Computed values

DFT (LDA) run on bilayer of BiTeCl (Cl-Bi-Te from the bottom) on BiTeCl (Te-Bi-Cl from the bottom) in AbC AbC stacking, stacking sequence read from the bottom up, capital letters denote anions (remark: not checked against measurements) finished: valence band maximum relative to the vacuum above = -6.012 eV, conduction band minimum relative to the vacuum above = -4.326 eV
DFT (LDA) run on bilayer of GaSe-type Ga2SSe (Se-Ga-Ga-S from the bottom) on GaSe in AbbA BccB stacking, anion positions in capital letters, lowest plane first, strained to remove the lattice mismatch (remark: not checked against measurements) finished: valence band maximum relative to the vacuum above = -5.905 eV, conduction band minimum relative to the vacuum above = -4.234 eV
rev-vdW-DF2 with spin-orbit coupling run on bilayer of MoSiGeN4 (N-Si-N-Mo-N-Ge-N from the bottom) on MoSi2N4 in AbBcBbA CbBaBbC stacking, anion positions in capital letters, lowest plane first, strained to remove the lattice mismatch (remark: not checked against measurements) finished: valence band maximum relative to the vacuum above (at Γ) = -6.035 eV, share of the valence band maximum on layer 1 from the bottom = 46 %, share of the valence band maximum on layer 2 from the bottom = 54 %, conduction band minimum relative to the vacuum above (at K) = -4.519 eV, share of the conduction band minimum on layer 1 from the bottom = 0.00 %, share of the conduction band minimum on layer 2 from the bottom = 100 %
rev-vdW-DF2 run on bilayer with HfS2 below and HfSSe above, AbC AcB stacking, HfSSe layered Se-Hf-S from the bottom, anion positions in capital letters, lowest plane first, strained to remove the lattice mismatch (remark: not checked against measurements) finished: valence band maximum relative to the vacuum above = -5.830 eV, conduction band minimum relative to the vacuum above = -5.251 eV
HSE06 on r²SCAN+rVV10 geometries run on α-In2Se3-prototype monolayer GaInSe2Te (top to bottom Se-In-Te-Ga-Se), reversed form, fourfold metal above, in the cell of the polar form with fourfold metal below (remark: not checked against measurements) finished: valence band maximum relative to the vacuum above (at 0.13 of the way from Γ to M) = -4.920 eV, conduction band minimum relative to the vacuum above (at Γ) = -4.147 eV
r²SCAN+rVV10 run on a bilayer of SnSSe (S-Sn-Se from the bottom) on PtSe2 in AbC AbC stacking, sites lettered from the bottom, anions in capitals, strained to a common lattice (remark: not checked against measurements) finished: valence band maximum relative to the vacuum above (at 0.31 of the way from Γ to K) = -5.578 eV, share of the valence band maximum on layer 1 from the bottom = 87 %, share of the valence band maximum on layer 2 from the bottom = 13 %, conduction band minimum relative to the vacuum above (at M) = -5.019 eV, share of the conduction band minimum on layer 1 from the bottom = 6 %, share of the conduction band minimum on layer 2 from the bottom = 94 %
rev-vdW-DF2 with spin-orbit coupling run on parallel bilayer of H-WTe2 on PtS2 in AbC BcB stacking, anion positions in capital letters, lowest plane first, strained to remove the lattice mismatch (remark: not checked against measurements) finished: valence band maximum relative to the vacuum above (at K) = -4.691 eV, share of the valence band maximum on layer 1 from the bottom = 7 %, share of the valence band maximum on layer 2 from the bottom = 93 %, conduction band minimum relative to the vacuum above (at 0.70 of the way from Γ to K) = -4.406 eV, share of the conduction band minimum on layer 1 from the bottom = 90 %, share of the conduction band minimum on layer 2 from the bottom = 10 %
rev-vdW-DF2 run on a bilayer of PtSSe (Se-Pt-S from the bottom) on PtSSe (S-Pt-Se from the bottom) in AbC AcB stacking, sites lettered from the bottom, anions in capitals (remark: not checked against measurements) finished: valence band maximum relative to the vacuum above = -6.138 eV, conduction band minimum relative to the vacuum above = -5.212 eV